Calculated properties

GeTiO3 (No. 11) was studied in r²SCAN+rVV10, where its ω_max(Γ) of the simulation cell equals 815.6 cm-1.